Computed values

## CdMnSe2 (Cm), +0.75% uniaxial strain along [001]
r²SCAN results
net magnetization: 0.0 μB/atom